When the point defect V_Mg× (site 1 of 5) in GaMg14Sn in P4/mmm, #123 (periodic cell with 32 atoms) is calculated with r2SCAN+rVV10, the electronic DOS in a window of about ±0.4 eV centered on the Fermi energy is 0.364 states/eV per atom.
We ran PBEsol on the point defect Sb_As in AsGeSc4Te2 in P2/m, #10 (1 of 4 replaced) and found that its electronic DOS in a window of about ±0.4 eV centered on the Fermi energy is 0.344 states/eV per atom.
We ran PBEsol on the point defect Sn_Al in AlC2Zr5 in P-6m2, #187 (1 of 4 replaced) and found that its electronic DOS in a window of about ±0.4 eV centered on the Fermi energy is 0.560 states/eV per atom.
We ran PBEsol on the point defect Al_i× in AlLa2Pt4Si3 in C222, #21 (periodic cell with 30 atoms) and found that its electronic DOS in a window of about ±0.4 eV centered on the Fermi energy is 0.433 states/eV per atom.
When HfV3N4 in Pm-3m is calculated with LDA, the electronic DOS in a window of about ±0.4 eV centered on the Fermi energy is 0.865 states/eV per atom.
We ran r2SCAN+D4 on the point defect H_i× in AgBa3O9Sb2 in P-3m1, #164 (periodic cell with 45 atoms) (remark: doubtful: a missing or small moment may come from starting with too little spin, or none) and found that its electronic DOS in a window of about ±0.4 eV centered on the Fermi energy is 0.190 states/eV per atom.
We ran HSE06 on Au2Ni4Si7 in C2/m, #12 and found that its electronic DOS in a window of about ±0.4 eV centered on the Fermi energy is 0.139 states/eV per atom.
We ran HSE03 on IrSi7Y4 in P-6m2, #187 (dopant pair: middle) (remark: doubtful) and found that its electronic DOS in a window of about ±0.4 eV centered on the Fermi energy is 0.310 states/eV per atom.
When RuTi3 in P4/mmm, #123 is calculated with LDA, the electronic DOS in a window of about ±0.4 eV centered on the Fermi energy is 1.204 states/eV per atom.
When a neutral F vacancy in Cs2NaWF6 in Fm-3m (30-atom cell) is calculated with PBEsol (remark: doubtful: the average over energy may be far from the value at the Fermi level itself, and can even change the other way), the electronic DOS in a window of about ±0.4 eV centered on the Fermi energy is 0.862 states/eV per atom.
We ran HSE06 on Mo5Nb in C2/m, #12 and found that its electronic DOS in a window of about ±0.4 eV centered on the Fermi energy is 0.432 states/eV per atom.
We ran r2SCAN+SOC on the point defect Ge_Si (next to 4 Hf, 4 Nb and 1 Zr) in HfNb2Si2Zr in I4mm, #107 (1 of 10 replaced) and found that its electronic DOS in a window of about ±0.4 eV centered on the Fermi energy is 0.467 states/eV per atom.
When the point defect Au_V× in AuV in P4/nmm, #129 (periodic cell with 32 atoms) is calculated with PBEsol, the electronic DOS in a window of about ±0.4 eV centered on the Fermi energy is 1.040 states/eV per atom.
We ran LDA on Ge2Mo2Si8W3 in C2/m, #12 and found that its electronic DOS in a window of about ±0.4 eV centered on the Fermi energy is 0.147 states/eV per atom.
When Fe substituting for Pt in Pt2NiCu9 in P-3m1 (1 in 6) is calculated with HSE06, the electronic DOS in a window of about ±0.4 eV centered on the Fermi energy is 0.261 states/eV per atom, the spin polarization near the Fermi level is -12.30 %, the total spin magnetic moment of the cell is 4.318 Bohr magnetons and the maximum site-projected spin moment is 3.580 Bohr magnetons.
When a neutral W vacancy in WSi5C6 in Pmm2 (48-atom cell) is calculated with BEEF-vdW, the electronic DOS in a window of about ±0.4 eV centered on the Fermi energy is 0.185 states/eV per atom.
When Pd2V in C2/m, #12 is calculated with WC, the electronic DOS in a window of about ±0.4 eV centered on the Fermi energy is 0.856 states/eV per atom.
When the point defect V_Ti× in GeTaTi in P31m, #157 (periodic cell with 27 atoms) is calculated with r2SCAN+SOC, the electronic DOS in a window of about ±0.4 eV centered on the Fermi energy is 0.443 states/eV per atom.
When Ag14AuZn in Amm2, #38 is calculated with LDA, the electronic DOS in a window of about ±0.4 eV centered on the Fermi energy is 0.252 states/eV per atom.
We ran r2SCAN+SOC on the point defect Sc_Zr in Al3Zn3Zr2 in Pmmm, #47 (1 of 8 replaced) and found that its electronic DOS in a window of about ±0.4 eV centered on the Fermi energy is 0.277 states/eV per atom.
When C2SeSnTi4 in P-6m2, #187 is calculated with HSE06, the electronic DOS in a window of about ±0.4 eV centered on the Fermi energy is 0.339 states/eV per atom.
We ran r2SCAN on In6LaMg2PrPt2 in Pmm2, #25 and found that its electronic DOS in a window of about ±0.4 eV centered on the Fermi energy is 0.465 states/eV per atom, its spin polarization near the Fermi level is 61.63 % and its maximum site-projected spin moment is 2.210 Bohr magnetons.
When the point defect Ge_In in AuBaInZn in R3m, #160 (1 of 8 replaced) is calculated with HSE06, the electronic DOS in a window of about ±0.4 eV centered on the Fermi energy is 0.544 states/eV per atom.
When Au2MgY in P4/mmm, #123 is calculated with r2SCAN+SOC, the electronic DOS in a window of about ±0.4 eV centered on the Fermi energy is 0.455 states/eV per atom.
When the point defect Cr_Fe in B2Fe3Zr in P6/mmm, #191 (1 of 18 replaced) is calculated with HSEsol, the electronic DOS in a window of about ±0.4 eV centered on the Fermi energy is 0.383 states/eV per atom, the spin polarization near the Fermi level is 27.41 %, the total spin magnetic moment of the cell is 37.07 Bohr magnetons and the maximum site-projected spin moment is 2.674 Bohr magnetons.
When the point defect Be_Pd in PdTa in P4/nmm, #129 (1 of 16 replaced) is calculated with PBEsol, the electronic DOS in a window of about ±0.4 eV centered on the Fermi energy is 0.641 states/eV per atom.
When the point defect V_La× (site 1 of 2) in La3O6Zn in Cmc2_1, #36 (periodic cell with 40 atoms) is calculated with PBEsol, the electronic DOS in a window of about ±0.4 eV centered on the Fermi energy is 0.929 states/eV per atom.
We ran BEEF-vdW on Cd4PdPtCu6 in R-3m and found that its electronic DOS in a window of about ±0.4 eV centered on the Fermi energy is 0.292 states/eV per atom.
We ran LDA on the point defect Y_La in Ga2La in Cmmm, #65 (25% Y doping, -2.4% biaxial strain in the (11-20) plane) and found that its electronic DOS in a window of about ±0.4 eV centered on the Fermi energy is 0.557 states/eV per atom.
We ran WC on AsCrHf in P-62m, #189 and found that its electronic DOS in a window of about ±0.4 eV centered on the Fermi energy is 0.769 states/eV per atom.
When Cu3S4Sb in Pmn2_1, #31 is calculated with LDA, the electronic DOS in a window of about ±0.4 eV centered on the Fermi energy is 0.267 states/eV per atom.
When the point defect V_Al× in Al6Ti7 in R-3m, #166 (periodic cell with 52 atoms) is calculated with LDA, the electronic DOS in a window of about ±0.4 eV centered on the Fermi energy is 0.909 states/eV per atom.